Simulation summary

With LAK on r2SCAN geometries, we obtain for an O vacancy with one H 3.3 Å away (charge 0; as H on metal; the missing O was bonded to 2 In, 1 Ga and 1 Zn; the metals nearest to the vacant site are In at 1.9 Å, In at 2.0 Å, In at 2.6 Å, In at 2.8 Å and Ga at 3.4 Å) in amorphous mixed oxide of indium, gallium and zinc in the atomic proportions 2:3:1 (remark: not checked against measurements; a learned potential made the glass; this form is never the stable one in HSE06) a second-moment width √M<sub>2</sub> of the full In, Ga and H ESR hyperfine envelope of 211.1 mT, a standard deviation σ of the entire In, Ga and H hyperfine pattern in ESR after removing the nucleus with the largest contribution of 79.5 mT and a spin participation ratio (as a fraction of a cell of about 170 atoms) of 0.053.